First-principles data

PET-MAD-S 1.6 (machine-learned potential) gives ScBi2O4Br [P4/mmm] a C44 of 25.31 GPa, a Poisson's ratio (Voigt–Reuss–Hill average) of 0.270, a polycrystalline longitudinal sound velocity of 4.223 km s⁻¹, a S-wave velocity of the polycrystalline material of 2.372 km s⁻¹ and a θ_D from the mean sound velocity of 309.3 K.